Calculated properties

formula & system & method & remark & vertical level above valence band of amorphous Si3N4 (charge -2 to -1) [eV] & relaxation energy after the vertical transition (charge -2 to -1) [eV] & mass-weighted displacement ΔQ between the charge states (-1/-2) [amu^½ Å] \\
\hline
W-for-Si substitution near the SiO$_2$/Si$_3$N$_4$ interface & 1.2 Å into the amorphous SiO2 from interface 2, at a site bonded to 1 N + 3 O & DFT-HSE06 & one site in one model; a metastable level; includes a wider rearrangement of the stack; not converged with the cell's size; this method missed its lab check; includes rebonding & 0.44 & 3.00 & 11.9 \\